Computed values

We ran SevenNet-l3i5 (machine-learned potential) on a neutral Xe interstitial in Yb2Sn (P63/mmc) (supercell of 36 atoms, under tin-rich conditions) and found that its defect formation enthalpy ΔHf is 2.91 eV.
When a neutral H interstitial in MgAgF4 (P21/c) (24-atom supercell, referenced to the pure elements) is calculated with hybrid DFT (HSE06) (remark: doubtful: it includes the strain energy of another functional's geometry), the defect formation enthalpy ΔHf is -2.12 eV.
When Mn2CoNi (I-4m2) is calculated with DFT (r2SCAN) (remark: doubtful: it relaxed to a cell whose proportions differ from the given one's by over 8%), the lowest optical phonon frequency at Γ (imaginary shown as negative) is 152.9 1/cm.
We ran BEEF-vdW on Nb2WSi2 (P4/mbm) and found that its near-Fermi-level density of states (DOS, window half-width ≈ 0.2 eV) is 0.570 states/eV per atom.
We ran SevenNet-0 (machine-learned potential) on a neutral La vacancy defect in MgLa2Pt3Sn4 (P-4m2) (30-atom supercell, referenced to the pure elements) and found that its defect formation enthalpy ΔHf is 3.36 eV.
When HfTi2CrC4 (C2/m) is calculated with hybrid DFT (HSE06), the near-Fermi-level density of states (DOS, window half-width ≈ 0.2 eV) is 0.192 states/eV per atom, the spin polarisation near the Fermi level is 52.32 % and the largest single-site spin moment (m_max) is 2.291 μ_B.
We ran hybrid DFT (HSE06) on the (1 0 1) face of K2MnCl4Br2 (I4/mmm) (11.3-Å-thick slab) and found that its largest single-site spin moment (m_max) is 3.331 μ_B.
When As substituting for Se (next to 1 Y) in Ba2YInSe5 (P21) (1 in 20) is calculated with HISS, the theoretical energy gap between occupied and unoccupied states is 1.299 eV, the total magnetic moment per cell is 1 μ_B and the largest single-site spin moment (m_max) is 0.522 μ_B.
When a (100) film of Rh3Pt7 (about 14 Å thick ({110} on the underlying cubic axes), with Ru for the outermost Pt) is calculated with DFT-PBEsol, the total magnetic moment per atom is 0.15 Bohr magnetons per atom.
When Ga replacing Zn in MgLaZnIn (F-43m) (1 of 8 replaced) is calculated with DFT-PBEsol (remark: doubtful: the k-mesh, or the interpolation on it, may be too coarse), the ΔE_sub is -0.27 eV.
When Co5PtNi2 (Cm) is calculated with hybrid DFT (HSE06), the theoretical bandgap is 0.00 eV.
When Mo substituting for Ti in Ti3Se4 (P63/m) (1 in 12) is calculated with r2SCAN+SOC (remark: doubtful: it includes the strain energy of another functional's geometry), the ΔE_sub is 2.09 eV.
We ran MACE-MPA-0 (machine-learned potential) on the (11-20) face of FeIr2Pd (R3m) (8.1-Å-thick slab) and found that its surface energy γ is 2.36 J/m².
We ran MS-B86bl on the (1 1 0) face of Na2LiRhH6 (Fm-3m) (7.6-Å-thick slab) and found that its conduction band minimum below the vacuum level is 2.28 eV.
When Ga substituting for Ge (next to 2 Ge and 2 Si) in GeSi2 (Fmmm) (1 in 12) is calculated with r2SCAN+rVV10, the ΔE_sub is 0.36 eV.
We ran DFT (r2SCAN) on the (11-20) face of FrRhF6 (R-3) (4.0-Å-thick slab) and found that its surface energy γ is 0.10 J/m².